[DFT-PBE] tetragonal Gd3Mg (I4/mmm): bulk modulus = 34 GPa
[DFT (r2SCAN)] orthorhombic LaGdNi2 (Amm2): bulk modulus = 65 GPa